{"compound": "Sr3ZnO4", "space_group": "Cmmm", "method": "rigid-ion Morse (force field)", "remark": "doubtful: it relaxed to a cell whose proportions differ from the given one's by over 8%", "incompressibility [GPa]": 73}
{"compound": "HfSnS2", "space_group": "R-3m", "method": "PET-OMat-S (machine-learned potential)", "incompressibility [GPa]": 56}
{"compound": "BaAgZnAs2", "space_group": "I-4m2", "method": "DFT-PBEsol", "incompressibility [GPa]": 60}
{"compound": "Eu2PdPtGe6", "space_group": "Amm2", "method": "DFT-r2SCAN", "incompressibility [GPa]": 90}
{"compound": "SrMgIn2Al", "space_group": "I-4m2", "method": "PET-OMAD-S (machine-learned potential)", "incompressibility [GPa]": 41}
{"compound": "BaSr3Al8", "space_group": "P3m1", "method": "PET-OMat-S (machine-learned potential)", "incompressibility [GPa]": 44}
{"compound": "AuCu4In", "space_group": "F-43m", "method": "PET-OMat-S (machine-learned potential)", "incompressibility [GPa]": 112}
{"compound": "Mg2BeHgZn2Te3S3", "space_group": "P1", "method": "PET-OMAD-S (machine-learned potential)", "incompressibility [GPa]": 53}
{"compound": "HfZr2Pd", "space_group": "P4/mmm", "method": "DFT-HSE06", "incompressibility [GPa]": 121}
{"compound": "Sc8Se7S5", "space_group": "C2", "method": "PET-MAD-S 1.6 (machine-learned potential)", "incompressibility [GPa]": 52}
{"compound": "TiRuSi", "space_group": "Pnma", "method": "DFT-PBEsol", "incompressibility [GPa]": 206}
{"compound": "HfSnGe2O8", "space_group": "Cmmm", "method": "PET-MAD-S 1.6 (machine-learned potential)", "incompressibility [GPa]": 228}
{"compound": "TlHSiF6", "space_group": "P1", "method": "DFT-PBEsol", "incompressibility [GPa]": 11}
{"compound": "Ir4Pd2In5Ga", "space_group": "I4/mmm", "method": "DFT-PBEsol", "incompressibility [GPa]": 181}
{"compound": "Hf3ZrIr4As4", "space_group": "P-43m", "method": "AM05", "incompressibility [GPa]": 177}
{"compound": "LiThNTe", "space_group": "R-3m", "method": "DFT-PBEsol", "incompressibility [GPa]": 72}